Calculated properties

Mg2Zn6SeSTe6 (Cm) by GW (G₀W₀@HSE06) → calculated band gap 2.7 eV
TiFePb (Cmcm) by DFT-r2SCAN → calculated band gap 0.0 eV
coesite (SiO2) by DFT-HSE06 → calculated band gap 7.7 eV [expt.: SiO2 (amorphous, fused silica): band gap 8.9 eV]
Ta2Ru5 (R-3m) by DFT-HSE06 → calculated band gap 0.0 eV
Hf5Mo4 (P-3m1) by HISS → calculated band gap 0.0 eV
Y3Hg4Al2 (C2/m) by MS0 → calculated band gap 0.0 eV
anatase TiO2 (I41/amd), +2.25% shear strain between [001] and [110] by DFT-HSE06 → calculated band gap 3.7 eV [expt.: unstrained TiO2 (anatase, I41/amd): band gap 3.2 eV (bulk)]
HfS2I2 (P-1), with the lattice vectors of HfSe2I2 by HSE06+D3 → calculated band gap 2.4 eV
HfV5 (Cmmm) by DFT-HSE06 → calculated band gap 0.0 eV
CdV2O6 (Amm2), on the lattice of ZnV2O6 by B3PW91 → calculated band gap 3.7 eV
α-MoB2 (P6/mmm), -0.5% strain applied along the [1-100] axis by DFT-HSE06 → calculated band gap 0.0 eV [expt.: unstrained MoB2 (hexagonal, P6/mmm): band gap 0 eV (metallic, no gap)]
Co3NiAl6 (Amm2) by DFT-r2SCAN → calculated band gap 0.0 eV
C5Cl3MnO5Sn (P2_1/c), under biaxial strain of +1% in the (001) plane by r2SCAN+rVV10 → calculated band gap 3.9 eV
TaMoS2Se2, nanosheet by rev-vdW-DF2 → calculated band gap 0.0 eV
B1 InP, under biaxial strain of -1.5% in the (001) plane by DFT-HSE06 → calculated band gap 0.0 eV [expt.: unstrained InP (zincblende, F-43m): band gap 1.34 eV (298 K, direct)]
Cu2AuIn (P4/mmm) by DFT-HSE06 → calculated band gap 0.0 eV
Rb3CrTe4 (I-43m), under biaxial strain of -1.5% in the (001) plane by HSE12s → calculated band gap 0.0 eV
MoCo2Pt (I4/mmm), 5 GPa by DFT-PBEsol → calculated band gap 0.0 eV
K2SnBrI3 (I4mm) by DFT-r2SCAN → calculated band gap 1.1 eV
C10H12N2O4 (P-1) by DD-r2SCANH → calculated band gap 6.8 eV
Ni2Co3Ru5 (Amm2), Amm2 configuration, 60% heteroatomic pairs by DFT-r2SCAN → calculated band gap 0.0 eV
Cd3CaO4 (Cmmm), +1% biaxial strain in the (001) plane, other dimensions held by WC (remark: doubtful: the gap is so narrow that the bands may be crossed or inverted) → calculated band gap 0.1 eV
BeZnSe2 (Cc) by M06-SX → calculated band gap 3.7 eV
Ge4Si5C3 (P3m1), -0.8% biaxial strain in the (0001) plane by DFT-HSE06 → calculated band gap 0.0 eV